Relaxed structures from a DFT study of these cases, among others:
- the reaction O(surface) + 2 HF(g) → 2 F(surface) + H2O(g) on fluorinated anatase TiO2(101), with 5.2 terminal F and 5.2 bridging F per nm², after replacing 0.9 O per nm² by 2 F each
- the reaction O(surface) + F2(g) → 2 F(surface) + 1/2 O2(g) on fluorinated anatase TiO2(101), with 5.2 terminal F and 5.2 bridging F per nm², after replacing 0.9 O per nm² by 2 F each
- the removal of one surface atom as TiF4(g) on fluorinated anatase TiO2(101), with 5.2 terminal F and 5.2 bridging F per nm², after replacing 0.9 O per nm² by 2 F each
- the reaction O(surface) + 2 HF(g) → 2 F(surface) + H2O(g) on fluorinated anatase TiO2(101), with 5.2 terminal F and 5.2 bridging F per nm², after replacing 1.7 O per nm² by 2 F each
- the reaction O(surface) + F2(g) → 2 F(surface) + 1/2 O2(g) on fluorinated anatase TiO2(101), with 5.2 terminal F and 5.2 bridging F per nm², after replacing 1.7 O per nm² by 2 F each
- the removal of one surface atom as TiF4(g) on fluorinated anatase TiO2(101), with 5.2 terminal F and 5.2 bridging F per nm², after replacing 1.7 O per nm² by 2 F each
- the reaction O(surface) + 2 HF(g) → 2 F(surface) + H2O(g) on fluorinated anatase TiO2(101), with 5.2 terminal F and 5.2 bridging F per nm², after replacing 2.6 O per nm² by 2 F each
- the reaction O(surface) + F2(g) → 2 F(surface) + 1/2 O2(g) on fluorinated anatase TiO2(101), with 5.2 terminal F and 5.2 bridging F per nm², after replacing 2.6 O per nm² by 2 F each

They can include metastable forms and reference structures, such as a clean host or a free molecule. Learned potentials proposed many of the starting structures, and made any amorphous part.

The surface at one coverage (F36O78Ti48), relaxed in r2SCAN+rVV10 with the first 42 atoms held:
162
Lattice="11.3252 0 0 0 10.2475 0 0 0 35" pbc="T T F"
F 3.767 3.546 2.002
F 7.538 3.544 2.002
F 11.314 3.545 2
F 1.879 8.669 2.002
F 5.65 8.667 2.001
F 9.429 8.669 2.001
F 3.764 1.224 3.089
F 7.542 1.224 3.089
F 11.317 1.224 3.089
F 1.877 6.347 3.089
F 5.652 6.347 3.089
F 9.429 6.348 3.089
Ti 3.766 3.128 3.697
Ti 7.542 3.128 3.697
Ti 11.317 3.127 3.695
Ti 1.878 8.25 3.698
Ti 5.652 8.25 3.696
Ti 9.428 8.251 3.696
O 1.878 3.411 3.979
O 5.653 3.412 3.981
O 9.428 3.411 3.98
O 3.765 8.535 3.982
O 7.541 8.535 3.98
O 11.316 8.536 3.98
O 3.765 4.921 4.495
O 7.541 4.921 4.493
O 11.316 4.92 4.493
O 1.878 10.044 4.495
O 5.653 10.044 4.493
O 9.428 10.045 4.494
Ti 3.766 0.142 4.724
Ti 7.541 0.141 4.724
Ti 11.317 0.142 4.724
Ti 1.879 5.265 4.725
Ti 5.654 5.265 4.725
Ti 9.43 5.266 4.725
O 3.767 1.957 5.402
O 7.542 1.957 5.403
O 11.316 1.958 5.403
O 1.879 7.081 5.402
O 5.655 7.081 5.403
O 9.43 7.081 5.403
O 1.878 4.929 6.569
O 5.654 4.929 6.569
O 9.429 4.929 6.569
O 3.767 10.053 6.568
O 7.541 10.053 6.568
O 11.316 10.053 6.569
Ti 3.767 1.675 7.254
Ti 7.542 1.674 7.254
Ti 11.316 1.675 7.254
Ti 1.879 6.798 7.255
Ti 5.654 6.798 7.254
Ti 9.429 6.798 7.255
O 1.879 2.017 7.469
O 5.654 2.017 7.47
O 9.429 2.017 7.47
O 3.766 7.141 7.469
O 7.541 7.141 7.47
O 11.316 7.141 7.47
O 3.766 3.5 8.023
O 7.541 3.5 8.023
O 11.316 3.5 8.023
O 1.879 8.624 8.023
O 5.654 8.624 8.024
O 9.429 8.624 8.023
Ti 1.878 3.834 8.24
Ti 5.653 3.835 8.24
Ti 9.428 3.835 8.24
Ti 3.766 8.959 8.24
Ti 7.541 8.959 8.24
Ti 11.316 8.959 8.24
O 3.766 0.596 8.91
O 7.541 0.595 8.91
O 11.317 0.596 8.91
O 1.879 5.719 8.91
O 5.654 5.719 8.911
O 9.429 5.719 8.911
O 1.879 3.567 10.096
O 5.653 3.568 10.096
O 9.429 3.567 10.096
O 3.766 8.691 10.096
O 7.541 8.691 10.096
O 11.317 8.691 10.096
Ti 3.766 0.29 10.739
Ti 7.541 0.29 10.739
Ti 11.316 0.29 10.739
Ti 1.879 5.414 10.74
Ti 5.654 5.414 10.739
Ti 9.429 5.414 10.74
O 1.879 0.625 10.986
O 5.654 0.625 10.986
O 9.429 0.625 10.986
O 3.766 5.749 10.986
O 7.541 5.749 10.986
O 11.317 5.749 10.986
O 3.766 2.127 11.519
O 7.541 2.127 11.519
O 11.316 2.127 11.519
O 1.879 7.251 11.519
O 5.654 7.251 11.519
O 9.429 7.251 11.519
Ti 1.879 2.408 11.82
Ti 5.654 2.408 11.82
Ti 9.429 2.408 11.82
Ti 3.766 7.532 11.82
Ti 7.541 7.532 11.819
Ti 11.316 7.532 11.82
F 1.879 4.319 12.399
F 5.654 4.319 12.399
F 9.429 4.319 12.399
F 3.766 9.443 12.399
F 7.541 9.443 12.399
F 11.316 9.443 12.399
O 1.879 1.929 13.554
O 5.654 1.929 13.554
O 9.429 1.929 13.554
O 3.766 7.053 13.554
O 7.541 7.053 13.554
O 11.316 7.053 13.554
F 3.767 4.662 14.753
F 7.541 4.662 14.752
F 11.316 4.662 14.753
F 1.879 9.785 14.753
F 5.654 9.785 14.753
F 9.429 9.786 14.753
Ti 1.878 1.434 15.273
Ti 5.654 1.434 15.273
Ti 9.429 1.434 15.273
Ti 3.766 6.558 15.273
Ti 7.541 6.558 15.272
Ti 11.316 6.558 15.273
O 3.766 1.723 15.599
O 7.541 1.722 15.599
O 11.316 1.722 15.599
O 1.879 6.846 15.599
O 5.654 6.846 15.599
O 9.429 6.846 15.599
O 1.879 3.215 16.154
O 5.654 3.215 16.154
O 9.429 3.215 16.154
O 3.766 8.338 16.154
O 7.541 8.339 16.154
O 11.316 8.339 16.154
Ti 3.767 3.503 16.475
Ti 7.542 3.503 16.476
Ti 11.317 3.503 16.475
Ti 1.879 8.627 16.475
Ti 5.655 8.627 16.476
Ti 9.43 8.627 16.476
F 1.879 0.263 16.978
F 5.654 0.263 16.977
F 9.429 0.263 16.978
F 3.766 5.387 16.977
F 7.541 5.386 16.977
F 11.316 5.387 16.977
F 3.766 3.05 18.152
F 7.542 3.049 18.152
F 11.316 3.05 18.152
F 1.879 8.173 18.152
F 5.654 8.173 18.152
F 9.429 8.173 18.152
